Within r2SCAN meta-GGA, K$_{5}$BN$_{2}$Cl$_{2}$ (Immm) is found to have a volume of 25.0 Å³/atom.

Within r2SCAN+rVV10, Na$_{2}$CrAs (Cmcm) is found to have a volume of 22.4 Å³/atom.